Computed values

gallium nitride (GaN) in P6₃mc, Si replacing N at the I1 fault, (0001) plane,, charge -1
functional: r2SCAN
distance from Si to its nearest atom (on the site nearest the fault plane): 2.19 Å
distance from Si to its nearest atom (far from the fault): 2.189 Å

Ge in Fd-3m, Si on Ge's site at the 90° Shockley partial, Burgers vector 1/6⟨112⟩, line along ⟨110⟩, glide plane (111), core structure: glide set, with the double-period reconstruction, one defect per 16.1 Å of line
functional: r2SCAN
distance from Si to its nearest atom (in the bulk, charge 0): 2.42 Å
Löwdin charge of Si (in the bulk, charge 0): 0.13 e
relaxation volume (in the bulk, charge 0): -3.3 Å³